{"formula": "amorphous Ga-Zn-O with Ga:Zn = 1:1", "case": "O atom (bonded to 1 Ga and 2 Zn; 3.02 Å from the defect) at an O vacancy holding one H (charge +1; as H on metal; the missing O was bonded to 2 Ga and 1 Zn; nearest metals Ga at 1.8 Å, Zn at 2.0 Å, Ga at 2.8 Å, Ga at 3.5 Å and Ga at 3.6 Å)", "xc": "r²SCAN", "remark": "not checked against measurements; a learned potential made the glass; without the cell's charged background, about 0.2 eV higher per unit of positive charge; with the core hole its sign may differ", "initial-state O 1s binding-energy shift (relative to its element's mean in the defect-free film) [eV]": -0.18, "initial-state O 1s binding-energy shift (relative to the same atom without the defect) [eV]": 0.11}
{"formula": "amorphous Ga-Zn-O with Ga:Zn = 1:2", "case": "O atom (bonded to 2 Ga and 1 Zn; 3.06 Å from the defect) (the lower in shift of 2 such) at interstitial H (charge +1; as a hydroxyl; nearest metals Zn at 2.4 Å, Zn at 2.5 Å, Ga at 2.6 Å, Zn at 2.7 Å and Ga at 3.4 Å)", "xc": "r²SCAN", "remark": "not checked against measurements; a learned potential made the glass; includes a lasting rearrangement of the glass; without the cell's charged background, about 0.2 eV higher per unit of positive charge; with the core hole its sign may differ", "initial-state O 1s binding-energy shift (relative to its element's mean in the defect-free film) [eV]": 0.03, "initial-state O 1s binding-energy shift (relative to the same atom without the defect) [eV]": -0.03}
{"formula": "amorphous In-Ga oxide (In:Ga = 1:2)", "case": "O atom (bonded to 2 In and 2 Ga; 3.86 Å from the defect) at an O vacancy (charge +2; the missing O was bonded to 1 In and 2 Ga; nearest metals Ga at 1.7 Å, Ga at 2.0 Å, In at 2.5 Å, Ga at 3.0 Å and Ga at 3.0 Å)", "xc": "r²SCAN", "remark": "not checked against measurements; a learned potential made the glass; without the cell's charged background, about 0.2 eV higher per unit of positive charge; with the core hole its sign may differ", "initial-state O 1s binding-energy shift (relative to its element's mean in the defect-free film) [eV]": 0.10, "initial-state O 1s binding-energy shift (relative to the same atom without the defect) [eV]": 0.41}
{"formula": "amorphous In-Ga-O with In:Ga = 2:1", "case": "O atom (bonded to 3 In and 1 Ga; 2.67 Å from the defect) at an O vacancy (charge 0; the missing O was bonded to 4 In; nearest metals In at 1.8 Å, In at 1.9 Å, In at 2.4 Å, In at 2.5 Å and Ga at 3.5 Å)", "xc": "r²SCAN", "remark": "not checked against measurements; a learned potential made the glass; with the core hole its sign may differ", "initial-state O 1s binding-energy shift (relative to its element's mean in the defect-free film) [eV]": 0.07, "initial-state O 1s binding-energy shift (relative to the same atom without the defect) [eV]": 0.17}
{"formula": "amorphous oxide with a metal composition of In:Ga:Zn = 1:4:1", "case": "O atom (bonded to 2 Ga and 1 Zn; 2.69 Å from the defect) at an O vacancy holding two H (charge 0; as two H on metals; the missing O was bonded to 3 Ga and 1 Zn; nearest metals Ga at 1.7 Å, Ga at 2.0 Å, Ga at 2.4 Å, Zn at 2.7 Å and Ga at 3.5 Å)", "xc": "r²SCAN", "remark": "not checked against measurements; a learned potential made the glass; with the core hole its sign may differ", "initial-state O 1s binding-energy shift (relative to its element's mean in the defect-free film) [eV]": -0.57, "initial-state O 1s binding-energy shift (relative to the same atom without the defect) [eV]": 0.24}
{"formula": "amorphous Ga-Zn-O with Ga:Zn = 2:1", "case": "O atom (neighbours Ga at 1.82 Å (which has 4 O), Ga at 1.82 Å (4 O), Zn at 2.39 Å (5 O); 2.96 Å from the defect) at interstitial H (charge -1; as H on metal; nearest metals Ga at 1.5 Å, Ga at 2.5 Å, Ga at 2.8 Å, Ga at 3.0 Å and Ga at 3.1 Å)", "xc": "r²SCAN", "remark": "not checked against measurements; a learned potential made the glass; usually not the lowest form at this charge; without the cell's charged background, about 0.2 eV higher per unit of positive charge; with the core hole its sign may differ", "initial-state O 1s binding-energy shift (relative to its element's mean in the defect-free film) [eV]": -0.54, "initial-state O 1s binding-energy shift (relative to the same atom without the defect) [eV]": 0.22}
{"formula": "amorphous In-Ga-O with In:Ga = 1:1", "case": "O atom (bonded to 3 In and 1 Ga; 3.91 Å from the defect) at an O vacancy holding two H (charge +2; as one H on metal and a hydroxyl; the missing O was bonded to 2 In and 2 Ga; nearest metals Ga at 2.0 Å, In at 2.3 Å, Ga at 2.3 Å, In at 3.0 Å and In at 3.3 Å)", "xc": "r²SCAN", "remark": "not checked against measurements; a learned potential made the glass; without the cell's charged background, about 0.2 eV higher per unit of positive charge; with the core hole its sign may differ", "initial-state O 1s binding-energy shift (relative to its element's mean in the defect-free film) [eV]": -0.25, "initial-state O 1s binding-energy shift (relative to the same atom without the defect) [eV]": 0.10}
{"formula": "amorphous In-Ga-Zn oxide (In:Ga:Zn = 3:1:1)", "case": "O atom (bonded to 3 In and 1 Ga; 3.42 Å from the defect) at interstitial H (charge +1; as a hydroxyl; nearest metals Zn at 2.2 Å, In at 2.4 Å, In at 2.6 Å, Ga at 2.6 Å and In at 2.9 Å)", "xc": "r²SCAN", "remark": "not checked against measurements; a learned potential made the glass; without the cell's charged background, about 0.2 eV higher per unit of positive charge; with the core hole its sign may differ", "initial-state O 1s binding-energy shift (relative to its element's mean in the defect-free film) [eV]": -0.13, "initial-state O 1s binding-energy shift (relative to the same atom without the defect) [eV]": 0.23}
{"formula": "amorphous Ga-Zn oxide (Ga:Zn = 5:1)", "case": "O atom (bonded to 3 Ga; 2.92 Å from the defect) at an O vacancy (charge +2; the missing O was bonded to 2 Ga and 2 Zn; nearest metals Ga at 2.2 Å, Ga at 2.4 Å, Zn at 2.5 Å, Zn at 2.8 Å and Ga at 3.4 Å)", "xc": "r²SCAN", "remark": "not checked against measurements; a learned potential made the glass; without the cell's charged background, about 0.2 eV higher per unit of positive charge; with the core hole its sign may differ", "initial-state O 1s binding-energy shift (relative to its element's mean in the defect-free film) [eV]": 0.67, "initial-state O 1s binding-energy shift (relative to the same atom without the defect) [eV]": 0.79}
{"formula": "low-density a-InGaZnO4 (ρ = 5.53 g/cm³)", "case": "O vacancy (charge 0)", "xc": "r²SCAN", "remark": "not checked against measurements; a learned potential made the glass; with the core hole its sign may differ; some sites may ionize in a larger cell; some sites include a lasting rearrangement of the glass", "initial-state O 1s binding-energy shift (averaged over the O within 4 Å of the defect, relative to the same atoms without it, mean over 32 sites) [eV]": -0.01, "initial-state O 1s binding-energy shift (averaged over the O within 4 Å of the defect, relative to the same atoms without it, lowest of 32 sites) [eV]": -0.20, "initial-state O 1s binding-energy shift (averaged over the O within 4 Å of the defect, relative to the same atoms without it, highest of 32 sites) [eV]": 0.31, "scatter (1σ) of the initial-state O 1s binding-energy shift (among 32 sites, each averaged over the O within 4 Å of the defect, relative to the same atoms without it) [eV]": 0.10}
{"formula": "amorphous oxide with a metal composition of In:Ga:Zn = 3:2:1", "case": "O atom (bonded to 1 In, 1 Ga and 1 Zn; 3.17 Å from the defect) at an O vacancy (charge 0; the missing O was bonded to 1 In, 1 Ga and 1 Zn; nearest metals Zn at 1.5 Å, Ga at 1.7 Å, In at 2.5 Å, In at 3.1 Å and Ga at 3.4 Å)", "xc": "r²SCAN", "remark": "not checked against measurements; a learned potential made the glass; with the core hole its sign may differ", "initial-state O 1s binding-energy shift (relative to its element's mean in the defect-free film) [eV]": 0.08, "initial-state O 1s binding-energy shift (relative to the same atom without the defect) [eV]": -0.03}
{"formula": "amorphous In-Ga-Zn oxide (In:Ga:Zn = 2:3:1)", "case": "O atom (bonded to 1 In, 2 Ga and 1 Zn; 2.75 Å from the defect) at an O vacancy holding one H (charge -1; as H on metal; the missing O was bonded to 2 In, 1 Ga and 1 Zn; nearest metals In at 2.1 Å, Zn at 2.1 Å, Ga at 2.3 Å, In at 2.9 Å and Ga at 3.4 Å)", "xc": "r²SCAN", "remark": "not checked against measurements; a learned potential made the glass; it may ionize in a larger cell; metals trap two of the electrons, and in HSE06 such forms are almost never as stable as charge +1; without the cell's charged background, about 0.2 eV higher per unit of positive charge; with the core hole its sign may differ", "initial-state O 1s binding-energy shift (relative to its element's mean in the defect-free film) [eV]": -0.22, "initial-state O 1s binding-energy shift (relative to the same atom without the defect) [eV]": -0.23}